formula  system  theory  remark  result
bare (110) face of tungsten  reaction Mo(MeCp)(CO)2(NO) → O* + C8H7MoNO2* (Mo(MeCp)(CO)2(NO) = dicarbonyl(methylcyclopentadienyl)(nitrosyl)molybdenum) at a full inhibitor layer of (dimethylamino)trimethylsilane (bound by SiMe3(NMe2) → SiC5H14N* + ½ H2; 2.0 per nm²), less one molecule per cell,, surface cell area 1.48 nm², p = 10 Pa  transition-state theory on rev-vdW-DF2//r2SCAN+rVV10  not checked against measurements; an upper limit; with estimated vibrations  log10 of the reactive sticking coefficient at 250 °C 0.0
gaseous GaMe2(PH3)⁺  singlet, cation of: dimethyl(phosphine)gallium  ωB97X-D3(BJ)  -  zero-point vibrational energy 2.711 eV
Cl in place of one Si atom in the top plane of the Ni/Si-terminated NiSi(010) surface  axes b < a < c, Cl relaxes off the site  rev-vdW-DF2  this method missed its lab check on pure metals  E_f(Cl_Si) vs. HCl(g) − 0.5 H2(g) and solid Si -0.57 eV; segregation energy ΔE_seg referenced to a like site 5.0 Å beneath the surface (negative values favour this site) -3.53 eV
gas-phase reaction WO2 → WO + O  -  a collision-limit estimate on CCSD(T)//PBE0-D3(BJ) with Lindemann falloff  not checked against measurements; spin-orbit coupling is treated only roughly; a ground state's spin is unsure  log10 of an upper bound on the rate constant in s⁻¹ at 300 °C, in 100 Pa of N2 -49.9
Si(100)-(2×1), with one H on each dimer atom  etch step H2O2(g) → H2O (near the surface, with no covalent bond to it) + O (on its neighbour Si and a further Si), with the surface's Si-Si parted (the first reaction of H2O2 near the Si-Si back bond of (*Si)2(*SiH)SiH), 1.18 nm² cell  transition-state theory on HSE06-D3(BJ)//r2SCAN+rVV10  r2SCAN+rVV10 missed its lab check on barriers; another bond may react more easily  common logarithm of the reaction frequency per free site in s⁻¹ at 25 °C, gas supplied at 1 Torr -12.8; common logarithm of the reaction frequency per free site in s⁻¹ at 250 °C, gas supplied at 1 Torr -6.4; common logarithm of the reaction frequency per free site in s⁻¹ at 600 °C, gas supplied at 1 Torr -2.8; log10(k/s⁻¹) from the adsorbed state at 25 °C -6.5; log10(k/s⁻¹) from the adsorbed state at 250 °C 1.4; log10(k/s⁻¹) from the adsorbed state at 600 °C 5.6
pristine RuAl (110) facet  C atom (in C2H5Ga; bonded to 3 H and C) of reacted GaEt3 (split into C2H5Ga (on Al and Ru) and 2 × C2H5 (on Ru)), coverage 1.00 × 10¹⁴ cm⁻²  RPBE ΔSCF on r2SCAN+rVV10 geometries  not checked against measurements; other products may be lower; the hole is probably overscreened in this small cell; a charge-transfer final state, so the main line may lie higher  ΔE_B(C 1s) relative to C bonded to 3 H and C in GaEt3(g), after adding the adsorbate-free surface's work function Φ -0.61 eV
gas-phase reaction GeH4 + NH3 → GeH3(NH2) + H2  -  transition-state theory on PBE0-D3(BJ)  not checked against measurements; the barrier from the reactants' complex may be much higher  log10(k_obs/s⁻¹) under pseudo-first-order conditions, 100 Pa co-reactant, 200 °C -18.4; log10(k_obs/s⁻¹) under pseudo-first-order conditions, 100 Pa co-reactant, 300 °C -14.4; log10(k_obs/s⁻¹) under pseudo-first-order conditions, 100 Pa co-reactant, 400 °C -11.7
fluorite-type ScH2  r²SCAN geometry  r2SCAN + Boltzmann transport with a constant mean free path  this method missed its lab check  apparent charge-carrier density from the modulus of the mean Hall constant at 295 K 44.2 ×10²² cm⁻³; Hall mobility at 295 K normalized to a 1 nm mean free path 0.111 cm²/(V s)